## Ba2SrSeO6 (space group Fm-3m), (100) surface
r²SCAN results
γ_surf: 0.88 J m-2

## (100)-oriented Ba2La2O5 surface (space group No. 55)
r²SCAN results
γ_surf: 0.62 J m-2

## (001)-oriented BaCu3As2 surface (space group No. 12)
r²SCAN results
γ_surf: 0.69 J m-2

## (113)-oriented Y2NiIn8 surface (space group No. 123), spin-restricted
r²SCAN results
γ_surf: 0.70 J m-2

## (0001)-oriented Sc6SbO12 surface (space group No. 148)
r²SCAN results
γ_surf: 0.88 J m-2

## (100)-oriented Cu2ZnIn2S5 surface (space group No. 8)
r²SCAN results
remark: may be polar
γ_surf: 0.68 J m-2

## (101)-oriented Ra2IrO5 surface (space group No. 62)
r²SCAN results
γ_surf: 0.54 J m-2

## (11-23)-oriented Ta6C3N surface (space group No. 146)
r²SCAN results
γ_surf: 2.67 J m-2